tetragonal CsAt2F in P4/mmm was studied in r2SCAN+rVV10, where its computed band gap equals 0.91 eV.
half-Heusler LuPdBi in F-43m was studied in hybrid DFT (HSE06), where its computed band gap equals 0.00 eV.
Within r2SCAN+rVV10, monoclinic Rb2Sc2US6 in C2/m is found to have a computed band gap of 0.88 eV.
Within hybrid DFT (HSE06), C28H18Br4CoF2N2O2 in C2 is found to have a computed band gap of 2.98 eV.
Within hybrid DFT (HSE06), Si2SeS3 in Cm is found to have a computed band gap of 3.49 eV.
tetragonal CuCd2GaSe4 in I-42m was studied in hybrid DFT (HSE06), where its computed band gap equals 1.37 eV.
orthorhombic CuMnNbS4 in Imma was studied in hybrid DFT (HSE06), where its computed band gap equals 0.00 eV.
rhombohedral K2CdSnBr6 in R3 was studied in hybrid DFT (HSE06), where its computed band gap equals 2.51 eV.
tetragonal Zr2PdGe2 in P4/mbm was studied in hybrid DFT (HSE06), where its computed band gap equals 0.00 eV.
rhombohedral K2BiSi3O9 in R3 was studied in DFT (r2SCAN), where its computed band gap equals 1.12 eV.
Ti2Pt8Ge in Immm was studied in DFT (r2SCAN), where its computed band gap equals 0.00 eV.
Within hybrid DFT (HSE06), monoclinic PdAuO2 in C2/m is found to have a computed band gap of 0.55 eV.